First-principles data

| Formula | Space group | Theory | Remark | Energy of the first plasmon for the polarisation of highest conductivity or averaged over polarisations [eV] |
|---|---|---|---|---|
| intermetallic Mg<sub>4</sub>TlPb<sub>3</sub> | Im-3m | r2SCAN, for the best-conducting or the mean polarisation | above a zero of ε1 at 2.40 eV that is too damped to count | 11.40 |
| intermetallic Ba<sub>2</sub>Au<sub>3</sub>Zn | Fmmm | r2SCAN, for the best-conducting or the mean polarisation | above a zero of ε1 at 3.44 eV that is too damped to count | 7.22 |
| TaS<sub>3</sub> (tantalum sulfide) | P2<sub>1</sub>/m | r2SCAN, for the best-conducting or the mean polarisation | - | 2.93 |
| In2GaO4 | Fd-3m | r2SCAN, for the best-conducting or the mean polarisation | - | 1.97 |
| Sn<sub>4</sub>S<sub>5</sub> (tin sulfide) | I4/m | r2SCAN+rVV10, for the best-conducting or the mean polarisation | - | 1.26 |
| intermetallic LiMgIrSn | F-43m | r2SCAN+rVV10, for the best-conducting or the mean polarisation | - | 3.31 |
| In<sub>3</sub>Se<sub>4</sub> (indium selenide) | P-3m1 | r2SCAN+rVV10, for the best-conducting or the mean polarisation | above a zero of ε1 at 1.06 eV that is too damped to count | 14.35 |
| intermetallic Ba<sub>3</sub>Pd<sub>2</sub> | P-3m1 | r2SCAN, for the best-conducting or the mean polarisation | above a zero of ε1 at 1.10 eV that is too damped to count | 6.21 |